First-principles data

According to TASK, In3GaAl2As6 (Cm) has a directionally averaged hole effective mass (harmonic mean) of 0.205 m_0 and a median of the energy distribution of optical transitions of 5.006 eV.
According to PBEsol+U, Mn2P2O7 (P21/c) has a directionally averaged hole effective mass (harmonic mean) of 1.345 m_0 and a largest single-site spin moment (m_max) of 4.708 Bohr magnetons.